Q: What does PBE+D3(BJ) give for SnZnO2 (Pm) (at 4 GPa)?
A: The volume is 14 Å3/atom.

Q: What does PBE+U give for NaPVO₄ (#15)?
A: The magnetization M is 0.0 μB/atom.

Task: estimate the PBEsol+D3(BJ) result for RbAuC2N2 (R-3) (+1.6% biaxial strain in the (0001) plane).
Answer: theoretical electronic band gap 3.4 eV

Q: What does PBE give for NbInBa₂O₆ (#123) (remark: doubtful: the gap is so narrow that the bands may be inverted)?
A: The hole eff. mass (directional harmonic avg.) is 0.635 m_e.